Calculated properties

r2SCAN meta-GGA run on Zn3S2Se (space group P-4m2), substitutional N impurity at the S site (N_S) (site 2 of 2), 1 out of 16 finished: unit-cell edge length a = 3.842 Å, lattice parameter c = 16.38 Å, mean distance between the dopant and its 4 nearest neighbours = 1.962 Å, relative change in volume per atom = -2.114 %
r2SCAN+SOC run on TiPt8 (space group I4/mmm), (100) surface, 16.6 Å film (remark: doubtful: it includes the strain energy of another functional's geometry) finished: γ_surf = 2.30 J/m²
r2SCAN meta-GGA run on Ti6Sn2Pt (space group P-62m) finished: DOS near EF (about ±0.4 eV) = 0.957 states/eV per atom
GGA-PBEsol run on Pd2NiTe4 (space group C2/m) finished: Debye temperature (elastic) = 223.3 K